diamond-cubic germanium, (Si_Ge + N_Ge) complex, at the measured lattice, charge 0, spin 1/2, about Cs symmetry, nucleus: Ge with 4 Ge at 2.45 Å, 4.0 Å from the atom with the most spin, mean of 2 alike / DD-PBE0 on HSE06 geometries / net spin on the atom (in its Voronoi cell): 0.035 electrons
solid In2(C7H17N2O)2(Me)4 (C7H17N2O has SMILES CN(C)CC([O-])CN(C)C), molecular crystal, space group P-1, 1 formula unit per primitive cell, idealized ordered version of a disordered crystal / r2SCAN+rVV10//rev-vdW-DF2 (remark: the same calculation in rev-vdW-DF2 missed its lab check on differences between like compounds; melting and decomposition are ignored; a very soft mode may overstate the entropy and pressure) / log10 of the vapor pressure in Pa (150 °C): -1.1 / log10 of the vapor pressure in Pa (200 °C): 0.8
short-circuited Ru(0001)/Hf₀.₅Zr₀.₅O₂(111)/Ru(0001) capacitor with a polar Pca2_1 film, 6 cation planes thick, ordered alloy, hcp Ru strained to fit the film, abrupt single-domain model, polarization counted from cubic fluorite, with Hf in place of all the outermost cations at its top interface, polarized away from the top interface / PBEsol on r2SCAN+rVV10 geometries (remark: not checked against measurements) / shift of the top interface's electron barrier from the stoichiometric interface's: -0.07 eV
ditantalum nitride (Ta₂N) [P-31m], Hf diffusion via vacancies, on the Ta sublattice, in a pair with one Ta vacancy / r²SCAN / Bader charge of Hf (in the lowest state): 1.43 e / magnetic moment of Hf (in the lowest state): 0 μB / relaxation volume (in the lowest state): -1.7 Å³ / shortest Hf-N distance (in the lowest state): 2.19 Å
SiHF3 adsorbed on Pt(111) / rev-vdW-DF2 (remark: this method missed its lab check; some starts fell apart, so it may be short-lived) / adsorption energy (negative if bound): -0.22 eV / formation energy (against HF(g), SiH4(g) and H2(g)): -4.13 eV
adsorbed cyclo[CH₂CHCHCH₂CHCHCHCH] on θ-phase CuAl₂(101) with Al/Cu termination / detailed balance with unit sticking on optB88-vdW//rev-vdW-DF2 (remark: the same calculation in rev-vdW-DF2 missed its lab check on binding energies; the surface itself rearranges) / log10 of the desorption rate constant in s⁻¹ (200 °C): 7.8 / log10 of the desorption rate constant in s⁻¹ (300 °C): 9.7 / log10 of the desorption rate constant in s⁻¹ (400 °C): 11.0
amorphous gallium zinc oxide with an atomic Ga:Zn ratio of 2:1, Ga atom (bonded to 4 O; 3.20 Å from the defect) at interstitial H (charge -1; as a hydroxyl; nearest metals Ga at 2.4 Å, Zn at 2.6 Å, Zn at 2.7 Å, Zn at 3.1 Å and Ga at 3.2 Å) / r²SCAN (remark: not checked against measurements; a learned potential made the glass; metals trap two of the electrons; without the cell's charged background, about 0.2 eV higher per unit of positive charge; with the core hole its sign may differ) / initial-state Ga 1s binding-energy shift (relative to its element's mean in the defect-free film): 0.14 eV / initial-state Ga 1s binding-energy shift (relative to the same atom without the defect): 0.05 eV
aqueous reaction H3PO4 + C6H10O3Si2 (SMILES O[Si](O)(O[SiH3])c1ccccc1) → C6H9O6PSi (SMILES O=P(O)(O)O[Si](O)(O)c1ccccc1) + SiH3(OH), pure water as a continuum only, non-dissociated solutes at 1 mol/L / LC-ωPBE-D3(BJ)/SMD//B3LYP-D4 (remark: checked against only a few measurements) / Gibbs energy of reaction at 25 °C: 7.0 kJ/mol